Calculated properties

orthorhombic Mn4Nb2Si5 (Ibam, No. 72), (011) face
functional: r²SCAN
remark: on (011), with the saddle 0.34 eV below the gas
E_a(NH3(g) dissociative adsorption, r2SCAN): 0.00 eV

TaCu6Ga6 (Immm), (101) surface
functional: r²SCAN
remark: on the TaCu2Ga2 side of (101), with the saddle 0.27 eV below the gas
E_a(NH3(g) dissociative adsorption, r2SCAN): 0.00 eV

BaSrGe (Pnma), (100) surface
functional: r²SCAN
remark: on (100), with the saddle 0.03 eV below the gas
E_a(NH3(g) dissociative adsorption, r2SCAN): 0.00 eV

rhombohedral PbSr6GeO2 (R32, No. 155), (10-14) face
functional: r²SCAN
remark: on (10−14), with the saddle 0.57 eV below the gas
E_a(NH3(g) dissociative adsorption, r2SCAN): 0.00 eV